DFT results

crystal	system	method	remark	transition-state energy referenced to the vapour-phase reactant [eV]
the reaction Ru(acac)2(CO)2* → Ru(CH3C(O)CHC(CH2)O)(acac)(CO)2* + H* on Ru(0001) precovered with 5.0 H per nm²	1.59 nm² cell, acac: acetylacetonate	r²SCAN+rVV10//rev-vdW-DF2	the same calculation in rev-vdW-DF2 missed its lab check on clean surfaces' barriers; the search may have missed a lower arrangement of the layer; any barrier to entering the layer is left out; the top lies below the separated reactants or products	-3.45